Computed values

Calculations on the recoil ejection of HfBr from the surface of amorphous HfO2 with 6.7 OH per nm², then modified (OH replaced by Br: 1.7 per nm²) (kick along the outward normal to the group HfBr as a whole, which has 5 Hf-O bonds to the surface and whose Hf lies 2.58 Å below the highest atom, 1.19 nm² cell at 0 K, one trajectory after a recoil of 16.45 eV, the departing fragment being the kicked atoms with any ligands that hung on them, less any that have broken away) with r²SCAN molecular dynamics (remark: may be off, as the trajectory didn't conserve energy well; a learned potential made the glass) yield a normal-component kinetic energy of the leaving fragment at 172.28 fs of 1.57 eV, a normal-component kinetic energy of the leaving fragment at 223.28 fs of 1.12 eV, a normal-component kinetic energy of the leaving fragment at 271.28 fs of 1.65 eV and a normal-component kinetic energy of the leaving fragment at 323.1 fs of 0.99 eV.